compound; space group; case; method; remark; result
vitreous Hf2Si2O5N2; -; reaction Hf-O + HF → Hf-F + H-O of one molecule with one Hf-O bond, at one 1.96 Å bond picked for a low product, with the attacked Hf bonded to 6 O, and the leaving O to 2 Hf at an angle of 147° to the bond, before the molecule comes; r²SCAN+rVV10; a learned potential made the glass; "partial charge of the attacked hafnium from Bader analysis 2.64 e; Bader charge of the leaving oxygen -1.21 e"
OH-terminated amorphous SiO2 (4.1 OH nm⁻²); -; reaction O-H* + IMe → O* and (IMe·H)* (IMe = 1,3-dimethylimidazol-2-ylidene), 1.45 nm² cell; HSE06-D3(BJ)//r²SCAN+rVV10; "not checked against measurements; one patch of a glass that a learned potential made; the reference surface relaxed to a lower form; the slab has a lower form"; final-state energy with products adsorbed, relative to reactants at infinite separation -2.19 eV
c-BN; -; interstitial zinc atom, with the pure elements as reservoirs; hybrid DFT (HSE06); "a lower state may be missing; the guest may have taken a host atom's site; not checked against measurements"; formation energy in the 0 charge state with the Fermi level at the valence band maximum 15.08 eV
SnSe2/SnSe2 bilayer in AbC CbA registry with the top layer rotated in plane by 180°; -; at -4% biaxial strain, sites lettered from the bottom, anions in capitals; rev-vdW-DF2; "not checked against measurements; sensitive to the choice of valence shells"; "stacking energy with respect to AbC AcB 83.74 meV per unit cell; perpendicular distance between facing atomic planes of neighbouring layers 3.759 Å"
the gas-phase dissociative electron attachment e⁻ + Mo(NtBu)(OH) → Mo(OH)⁻ + NtBu; -; -; PBE0-D3(BJ)//ωB97X-D3(BJ); not checked against measurements; reaction threshold energy from thermochemistry at 0 K 4.20 eV
OH-terminated amorphous HfO2 (6.7 OH nm⁻²); -; reaction O-H* + HfCp2Cl2 → O-Hf(C5H5)Cl2* + CpH (HfCp2Cl2 = dichlorobis(cyclopentadienyl)hafnium), 1.19 nm² cell, gas at 10 Pa; transition-state theory on rev-vdW-DF2//r²SCAN+rVV10; "this method missed its lab check on sticking probabilities; one patch of a glass that a learned potential made; with estimated vibrations"; "log10(net TOF / s⁻¹) at 150 °C, without competing reactions 1.7; log10(net TOF / s⁻¹) at 250 °C, without competing reactions 1.0; log10(net TOF / s⁻¹) at 350 °C, without competing reactions 0.5; log10(net TOF / s⁻¹) at 450 °C, without competing reactions 0.2"
neutral Ag atom interacting with a neutral La atom in vacuum; -; lowest electronic state found; scalar-relativistic r²SCAN; -; "E(HOMO) at a distance of 1.4 Å -3.26 eV; E(HOMO) at a distance of 1.5 Å -3.22 eV; E(HOMO) at a distance of 1.6 Å -3.16 eV; E(HOMO) at a distance of 1.8 Å -3.00 eV; E(HOMO) at a distance of 2 Å -2.87 eV; E(HOMO) at a distance of 2.2 Å -3.03 eV"
MoONCl2* → MoONCl* + Cl* on the Mo/N-terminated β-Mo2N(001) surface; -; -; RPBE//rev-vdW-DF2; -; activation energy from the adsorbed reactant 0.13 eV
reaction SiH2(OH)-SiF3 + F⁻ (Si-Si cleavage, aqueous, Si cluster model); -; 3 further explicit waters, etchant at 1 mol/L, associative path; ωB97M-V/SMD//B3LYP-D4; this method missed its lab check; "activation free energy at 25 °C (largest rise from the reactants or any earlier minimum) 24.8 kJ/mol; log₁₀(k_TST/s⁻¹) per bond (25 °C, [etchant] = 1 M) 8.5; base-10 logarithm of the second-order rate constant per bond in L/(mol·s) from the Eyring equation at 25 °C and infinite dilution 8.5"
B_Si substitutional defect at the coincidence-site-lattice interface of Si-terminated CoSi2(111) with β-phase Si3N4(0001); -; one solute atom per 0.49 nm², matched at 4:1 surface cells, rotated by 0°, Si3N4 strained by -1.2% and -1.2%; RPBE; "not checked against measurements; an idealized interface, with no sites tried inside the Si3N4"; energy of the solute at its most stable segregation site minus that on a substitutional site in bulk CoSi2 -0.87 eV
reaction dmap* → CH3N(CH3)CH2C(CH3)O* + H* on Al/Ni-terminated NiAl(110); -; dmap: 1-dimethylamino-2-propoxide; optB88-vdW//rev-vdW-DF2; the same calculation in rev-vdW-DF2 missed its lab check; activation energy from the adsorbed reactant 1.30 eV
amorphous In-Zn-O with In:Zn = 1:5; -; "Zn atom (bonded to 4 O; 3.38 Å from the defect) at an O vacancy holding one H (charge -1; as H on metal; the missing O was bonded to 4 Zn; nearest metals Zn at 1.8 Å, Zn at 1.9 Å, Zn at 2.4 Å, Zn at 2.6 Å and Zn at 3.2 Å)"; DFT (r2SCAN); "such values missed their lab check; a learned potential made the glass; it may ionize in a larger cell; metals trap two of the electrons, and in HSE06 such forms are almost never as stable as charge +1"; "zinc-67 quadrupolar coupling C_Q -17.0 MHz; asymmetry parameter η of the electric field gradient tensor 0.68"
α-Al2O3; -; complex of an interstitial hydrogen atom and interstitial oxygen, charge +1, C1 symmetry, local vibrational mode: the highest of 4, mainly a stretch of O-H; DFT (r2SCAN); rough, as the stretch pulls hard on its neighbours; "H→D isotope shift of the defect's harmonic vibrational frequency -577.9 cm^-1; harmonic H/D frequency ratio with the defect's H replaced by D 1.355; harmonic isotopic shift on replacing ¹⁶O with ¹⁸O at a site 1.05 Å from the defect's H -8.8 cm^-1"
amorphous In-Ga-Zn-O (In:Ga:Zn = 2:1:2); -; O atom (neighbours Ga at 1.81 Å (which has 4 O), Ga at 1.85 Å (4 O), Zn at 1.95 Å (4 O)), defect-free, quenched sample 1, 1 eV broadening, energy scale calibrated to ZnO's measured peak; r²SCAN with a full core hole; "such values missed their lab check; a learned potential made the glass"; "O K-edge onset energy (σ = 0.25 Mb) 532.82 eV; O K-edge absorption centroid position in the 528–548 eV window 538.91 eV; O K-edge XAS peak position (1st of 3 peaks) 534.6 eV; E_peak (O K-edge XAS, 2nd of 3 peaks) 536.7 eV; energy position of peak 3 of 3 in the O K-edge absorption spectrum 543.3 eV"
adlayer of TiCp on Si-terminated TiSi(210) (axes b < c < a); -; 1.95 nm² cell; r²SCAN+rVV10//rev-vdW-DF2; "not checked against measurements; the program warned about an electronic state"; mean energy of formation per adsorbate from Ti(s), CH4(g) and H2(g) at 4.1 per nm² 4.80 eV
diamond cubic Si; Fd-3m; B on Si's site next to interstitial Cr, charge +1, spin 2, about Cs symmetry, nucleus: Si with 1 B at 2.09 Å and 3 Si at 2.39 Å, 4.32 Å from the atom with the most spin; PBEsol on HSE06 geometries; the isotropic part lacks core polarization; "Fermi-contact hyperfine coupling a for silicon-29 -8.32 MHz; axial spin-dipolar term b of the ²⁹Si A-tensor (A∥ = a_iso + 2b) -0.46 MHz"
removal of one oxygen atom from an isolated MnO2 molecule to leave MnO; -; -; CCSD(T)//ωB97X-D3(BJ); "not checked against measurements; some of this molecule's thresholds have a large triples correction; spin-contaminated"; bond dissociation energy D_0 4.44 eV
hydroxylated monoclinic ZrO2 (-111) surface with a bridging OH density of 4.5 nm⁻²; -; reaction O-H* + RuCpEt(CO)2 → O-RuEt(CO)2* + CpH (RuCpEt(CO)2 = dicarbonyl(cyclopentadienyl)(ethyl)ruthenium), 1.33 nm² cell, gas at 10 Pa; transition-state theory on r²SCAN+rVV10; this method missed its lab check on sticking probabilities; "log10(net TOF / s⁻¹) at 150 °C, without competing reactions -10.2; log10(net TOF / s⁻¹) at 250 °C, without competing reactions -7.6; log10(net TOF / s⁻¹) at 350 °C, without competing reactions -5.8; log10(net TOF / s⁻¹) at 450 °C, without competing reactions -4.6"
Hf0.5Zr0.5O2:Ti (12.5 cat%) in the monoclinic P21/c phase; -; clamped to the polar phase's (001) plane at +2% biaxial strain, in its own lowest orientation, one quasi-random Hf14Zr14Ti4O64 cell; DFT (r2SCAN); not checked against measurements; "pseudocubic short-axis length 5.103 Å; middle pseudocubic lattice parameter 5.109 Å; pseudocubic long-axis length 5.371 Å"
Mg,O-codoped wurtzite GaN with 4.17% of the cation sites occupied by Mg and 4.17% of the anion sites by O; -; stress-free, one quasi-random Ga46Mg2N46O2 cell; r²SCAN+rVV10; -; "mean Z*⊥(Ga), perpendicular to c 2.63 e; mean Z*∥(Ga), parallel to c 2.76 e; mean Z*⊥(Mg), perpendicular to c 1.91 e; mean Z*∥(Mg), parallel to c 2.08 e; mean Z*⊥(N), perpendicular to c -2.61 e; mean Z*∥(N), parallel to c -2.73 e"
Ca and V co-doped wurtzite AlN (8.33% and 4.17% of cation sites, respectively); -; stress-free, one quasi-random Al42Ca4V2N48 cell, single domain; hybrid DFT (HSE06); not checked against measurements; "33 component of the piezoelectric stress tensor e 1.57 C/m²; 31 component of the piezoelectric stress tensor e -0.55 C/m²; 15 component of the piezoelectric stress tensor e -0.30 C/m²; e31,f -1.15 C/m²"
polar orthorhombic Hf0.5Zr0.5O2 (space group 29) with cation-site Gd at 12.5% and compensating O vacancies on 3.12% of the O sublattice; -; (111) film at +2% biaxial strain, one quasi-random Hf14Zr14Gd4O62 cell; r²SCAN+rVV10; the polar phase is strongly distorted; "cell volume per cation 35.01 Å3; average polar anion displacement relative to the fluorite structure 0.208 Å; mean biaxial stress (tension positive) 5.2 GPa"
breaking of the Si-O bond in a cluster model of SiO2, Si(OSiH3)3-OH, on reaction with HCl in the aqueous phase; -; 3 further explicit waters, etchant at 1 mol/L, its parts already together, direct path with no adduct; ωB97M-V/C-PCM//B3LYP-D4; this method missed its lab check; "activation free energy at 25 °C (largest rise from the reactants or any earlier minimum) 76.3 kJ/mol; log10 k (Eyring, per bond, k in s⁻¹, 25 °C, 1 M preassociated etchant) -0.6"
zinc blende GaAs; -; silicon on the gallium site, charge +1, no free-carrier scattering, 1e20 defects/cm³; PBEsol (partly with r²SCAN force constants) + T-matrix and Boltzmann transport; the same calculation in r2SCAN missed its lab check on dopants that give free carriers; phonon thermal conductivity at 300 K with the defect's mass mismatch but unchanged force constants 32.6 W/m·K
PH3 adsorbed on 4H-SiC(0001) with monolayer OH termination of the top Si atoms; -; coverage 1.02 per nm², intact; rev-vdW-DF2//r²SCAN+rVV10; "not checked against measurements; an idealized termination"; binding energy to the surface (negative if bound) -0.18 eV
adsorbed NH3 on a bare β-Si3N4 (10-10) surface; -; coverage 0.76 per nm², intact; RPBE-D3//r²SCAN+rVV10; not checked against measurements; binding energy to the surface (negative if bound) -1.92 eV
transition state of the gas-phase abstraction Pt(MeCp)(CH3)3 + CH3 → Pt(MeCp)(CH2)(CH3)2 + CH4; -; doublet path; ωB97X-D3(BJ); -; "magnitude of the imaginary vibrational frequency 1806 cm^-1; sum of Hirshfeld charges on the atoms of the first reactant 0.05 e; total spin population on the atoms of the first reactant 0.49"
amorphous-phase InGaZnO4; -; 24 Zn atoms, defect-free, quenched sample 3; HSE06 on r²SCAN geometries; "such values missed their lab check; a learned potential made the glass"; "mean absolute ⁶⁷Zn NQCC (C_Q) over all Zn nuclei 22.5 MHz; mean absolute ⁶⁷Zn quadrupolar coupling constant C_Q over the 14 sites coordinated by 4 O atoms 20.3 MHz; mean absolute ⁶⁷Zn quadrupolar coupling constant C_Q over the 9 sites coordinated by 5 O atoms 22.5 MHz"
Ga substituting for one Ni atom 2.0 Å beneath the (111) surface of ferromagnetic Ni; -; -; rev-vdW-DF2; this method missed its lab check on pure metals; "E_f(Ga_Ni) vs. GaH3(g) − 3/2 H2(g) and FM solid Ni -2.52 eV; impurity segregation energy, E(this site) − E(same site type 4.0 Å deep) -0.06 eV"
SnSe2 on ZrSe2 (antiparallel heterobilayer, AbC AcB stacking); -; sites lettered from the bottom, anions in capitals, strained to a common lattice; rev-vdW-DF2; not checked against measurements; "VBM relative to the vacuum level above -5.782 eV; conduction band minimum relative to the top vacuum level -5.425 eV"
gas-phase reaction Ru(chd)(CO)2 + Si(NH2)4 → RuH(NHSi(NH2)3)(chd)(CO)2; -; "second reactant: a molecular model of an amino group; surface modeled: silicon nitride; chd: 1,3-cyclohexadiene"; transition-state theory with Eckart tunneling on ωB97M-V//ωB97X-D3(BJ); not checked against measurements; "log10 per-collision reaction probability (HPL, 100 °C) -16.6; log10 per-collision reaction probability (HPL, 200 °C) -14.5; log10 per-collision reaction probability (HPL, 300 °C) -13.1; log10 per-collision reaction probability (HPL, 400 °C) -12.1"
MoN; Pnma, No. 62; interstitial copper atom; DFT (r2SCAN); "not checked against measurements; the perfect host can distort, which makes this less sure"; impurity formation energy of Cu with μ_Cu = E_bulk(Cu) 6.53 eV